[r2SCAN on r2SCAN+rVV10 geometries] amorphous carbon-doped silicon oxide (SiCOH) with a methyl/Si molar ratio of unity (represented by Si22C22O33H66), reaction Si-CH3 + H2S → Si-SH + CH4 of one molecule with one Si-CH3 bond, attack at the Si of one SiO3C1 unit, 1.84 Å bond picked for low saddle-point energy, leaving C attached to 3 H and 1 Si at 111°, 111° and 112° to this bond (remark: barely checked against measurements; the glass is a bond-switching model; probably about 0.2 eV too low, to judge by coupled cluster on molecules): transition-state energy (relative to the free gas and the empty glass) = 2.14 eV, activation barrier (from the molecule's lowest state beside the bond) = 2.32 eV
[harmonic transition-state theory on rev-vdW-DF2] the reaction CH3C(CH)OH* → CH3C(CH)O* + H* on Al/Cu-terminated η2-CuAl(001) (axes b < c < a) (remark: this method missed its lab check on barriers): log10 of the forward rate constant in s⁻¹ (200 °C) = 10.3, log10 of the forward rate constant in s⁻¹ (300 °C) = 10.8, log10 of the forward rate constant in s⁻¹ (400 °C) = 11.1, log10 of the backward rate constant in s⁻¹ (300 °C, per site at unit coverages) = 1.0
[DFT (r2SCAN)] monoclinic hafnium(IV) oxide (space group P21/c, No. 14), barium substituting for hafnium next to aluminum substituting for hafnium, charge -3, atom: O with 1 Al at 1.78 Å, 1 Hf at 2.01 Å and 1 Ba at 2.43 Å, 1.8 Å from the defect: Bader charge of O (ground state) = -1.44 e, change in the Bader charge of O (from the perfect crystal) = -0.15 e
[DD-PBE0 on HSE06 geometries] beta-Ga2O3 (space group C2/m), Se on O's site, charge +1, spin 1/2, on the O site with 3 Ga at a mean 1.91 Å, about C1 symmetry, nucleus: O with 4 Ga at 1.88 to 2.14 Å, 2.98 Å from the atom with the most spin (remark: this charge is never the stable one): isotropic ¹⁷O hyperfine coupling a = -15.7 MHz, axial ¹⁷O hyperfine coupling b (A∥ = a + 2b) = -4.89 MHz, quadrupole coupling eQVzz/h of ¹⁷O = -1.98 MHz, net spin on the atom (in its Voronoi cell) = 0.029 electrons
[r2SCAN with half a core hole] amorphous InGaZnO4 quenched at 3 K/ps, O atom (neighbours Ga at 1.95 Å (which has 4 O), Ga at 2.00 Å (4 O), In at 2.07 Å (4 O), Zn at 2.11 Å (5 O); 2.44 Å from the defect) at an O vacancy (charge +2; the missing O was bonded to 2 In, 1 Ga and 1 Zn; nearest metals Zn at 2.0 Å, In at 2.4 Å, Ga at 2.6 Å, In at 2.8 Å and Zn at 3.2 Å), convolved with a 1 eV broadening function, energies calibrated on the observed peak of ZnO (remark: such values missed their lab check; a learned potential made the glass): onset of the O K-edge absorption (where the cross-section reaches 0.25 Mb) = 531.94 eV, centroid of the O K-edge absorption (over 528 to 548 eV) = 538.95 eV, peak energy of the O K-edge absorption (1st of 4 peaks) = 533.2 eV, peak energy of the O K-edge absorption (2nd of 4 peaks) = 535.7 eV, peak energy of the O K-edge absorption (3rd of 4 peaks) = 538.6 eV, peak energy of the O K-edge absorption (4th of 4 peaks) = 543.4 eV
[DFT-PBEsol] Pca2₁ Hf0.75Zr0.25O2 with 3.12% Ca on cation sites, compensated by vacancies on 1.56% of O sites, zero stress, single Hf23Zr8CaO63 SQS, lowest-energy unconstrained switching path found, 32 f.u. reversed (remark: not checked against measurements): switching barrier = 48.7 meV per formula unit
[LAK on r2SCAN geometries] amorphous oxide with a metal composition of In:Ga:Zn = 3:2:1, O atom (bonded to 2 In, 1 Ga and 1 Zn; 2.80 Å from the defect) at an O vacancy (charge 0; the missing O was bonded to 3 In and 1 Zn; nearest metals In at 1.9 Å, Zn at 1.9 Å, In at 2.1 Å, In at 3.2 Å and Zn at 3.5 Å) (remark: such values missed their lab check; a learned potential made the glass; it may ionize in a larger cell; the sign means little, as η is near 1): quadrupole coupling C_Q of ¹⁷O = 1.51 MHz
[LAK on r2SCAN geometries] amorphous oxide with a metal composition of In:Ga:Zn = 1:1:4, O atom (bonded to 1 In, 2 Ga and 1 Zn at 1.86 to 2.17 Å), pristine structure from quench run 6 (remark: such values missed their lab check; a learned potential made the glass): quadrupole coupling C_Q of ¹⁷O = -2.14 MHz
[DFT (r2SCAN)] Fd-3m Si_(1−x)O_x with x = 1.56% (7.7×10²⁰ substitutional O atoms per cm³), periodic array of neutral dopants, at the undoped r2SCAN lattice, site symmetry mm2 (remark: not checked against measurements): mean nearest-neighbor distance of O = 2.381 Å, shortest nearest-neighbor distance of O = 1.693 Å, longest nearest-neighbor distance of O = 3.069 Å, displacement of O from the lattice site = 1.04 Å, mean nearest-neighbor distance of the replaced atom in the undoped host = 2.357 Å, calculated change in the band gap from the dopants' lattice strain alone = -0.014 eV
[rev-vdW-DF2//r2SCAN+rVV10] fluorinated bixbyite Y2O3(111), with 3.1 F per nm², reaction Y* + 3 F* + 2 HCOOH(g) → Y vacancy + YF(HCOO)2(g) + 2 HF(g) at a top Y atom (originally bonded to 3 O and 3 F), 1.94 nm² cell (remark: r2SCAN+rVV10 missed its lab check on which materials etch): overall reaction energy per atom removed = 7.38 eV
[DFT-PBEsol] ZrO2:(La,W) in the polar Pca2₁ phase, on 12.5% and 6.25% of cation sites respectively, unstressed, disorder represented by a single Zr26La4W2O64 quasirandom cell: mean static permittivity (at fixed strain) = 31.1, static permittivity along the long axis a (at fixed strain) = 24.6, static permittivity along b (at fixed strain) = 35.4, static permittivity along the polar axis c (at fixed strain) = 33.4
[ωB97M-V//r2SCAN+rVV10] GaMe3 adsorbed on fluorinated monoclinic ZrO2(001), with 7.5 bridging F per nm², associative (non-dissociative) adsorption at 0.93 nm⁻² (remark: not checked against measurements): adsorption energy (negative if bound) = -1.06 eV